{"formula": "monoclinic HfO2", "sg": "P21/c", "case": "F–Nb complex (FO–NbHf), charge +1, spin 1/2, on the O site with 3 Hf at a mean 2.08 Å, about C1 symmetry, nucleus: Nb with 6 O at 1.99 to 2.21 Å and 1 F at 2.22 Å, part of the defect and with the most spin", "xc": "r2SCAN on HSE06 geometries", "remark": "transition-metal guests' couplings missed their lab check; the orbital term is left out, and may be large; in a test radical the isotropic part was over 25% off the all-electron value", "anisotropic hyperfine constant b of ⁹³Nb (A∥ = a + 2b) [MHz]": -98.6}
{"formula": "β-Si3N4", "sg": "P63/m", "case": "Nb on Si's site, charge -1, spin 1, about Cs symmetry, nucleus: Nb with 5 N at 1.96 to 2.60 Å, part of the defect and with the most spin", "xc": "hybrid DFT (HSE06)", "remark": "transition-metal guests' couplings missed their lab check; the orbital term is left out, and may be large", "anisotropic hyperfine constant b of ⁹³Nb (A∥ = a + 2b) [MHz]": 33.8}